crystal	space group	case	functional	remark	result
CaTi(SO4)3	R3c	-	DFT (r2SCAN)	-	rigidity modulus 25 GPa; Young's modulus 66 GPa
AlPd3La3	Cmcm	(0 1 1) surface plane	DFT (r2SCAN)	-	surface energy σ 1.0 J/m^2
Cd3Te2S	P3m1	(11-20) surface	r2SCAN+rVV10	-	electron affinity at the semilocal level 4.83 eV; semilocal ionization energy 5.38 eV
HgAg2SiTe3Se	Cm	(0 1 0) surface plane	RPBE	relaxed again to an a axis 7% longer than its try's	hydrogen adsorption energy calculated with the RPBE functional 0.72 eV
bismuth ruthenate pyrochlore	-	(1 1 1) surface plane	DFT (r2SCAN)	-	surface energy σ 0.9 J/m^2
AlReSc	Cmcm	-	DFT (r2SCAN)	-	bulk elastic modulus 153 GPa
L10 PdMn	-	-	DFT (r2SCAN)	-	rigidity modulus 73 GPa; Young's modulus 188 GPa
NiScB2	Pnma	(0 0 1) surface plane, without spin polarization	DFT (r2SCAN)	-	surface energy σ 2.0 J/m^2
Sr2MgH6	P-3m1	-	r2SCAN+U ΔSCF, scaled to measurement	-	estimated lowest 4f→5d absorption energy of Ce³⁺ 3.28 eV
MgCuZn	Imma	(010) surface	DFT (r2SCAN)	-	E_vac − E_F 4.0 eV
SnGe4Te4Se	R3m	Si_Se defect	a hydrogen-like model (on r2SCAN's band mass)	a hydrogen-like estimate	acceptor charge transition level referenced to the VBM 0.00 eV; deepest defect transition level, from the nearer of the VBM and CBM 0.00 eV
BiGa2As	I-42d	-	r2SCAN+rVV10	-	A({001})/A_total from the Wulff construction 0.3 %